Within r2SCAN meta-GGA, an H-occupied O vacancy in amorphous In-Hf oxide with In:Hf = 5:1 (Fermi level at the conduction-band minimum, relative to ½O₂ and ½H₂) (remark: a learned potential made the glass; not checked against measurements; some of its traps are shallow in r2SCAN, and may ionise in a larger cell) is found to have a standard deviation of the defect formation energy across sites (q = -1) of 0.75 eV. O-vacancy defect in low-density a-InGaZnO₄ (5.24 g cm⁻³) (E_F at the CBM, referenced to ½O₂) was studied in HSE06 hybrid DFT (remark: a learned potential made the glass; not checked against measurements), where its standard deviation of the defect formation energy across sites (q = +2) equals 0.73 eV. Within r2SCAN meta-GGA, amorphous gallium zinc oxide (Ga:Zn = 1:1 in atomic ratio) with interstitial oxygen (E_F at the CBM, referenced to ½O₂) (remark: a learned potential made the glass; not checked against measurements, and a related check on crystals missed) is found to have a standard deviation of the defect formation energy across sites (q = 0) of 0.17 eV and a standard deviation of the defect formation energy across sites (q = -2) of 0.42 eV. Within DD-PBE0, an O vacancy holding one H in amorphous Sn-Zn oxide (Sn:Zn = 1:2) (Fermi level at the conduction band minimum, against ½O2 and ½H2) (remark: a learned potential made the glass; not checked against measurements) is found to have a standard deviation of the defect formation energy across sites (q = +1) of 0.27 eV.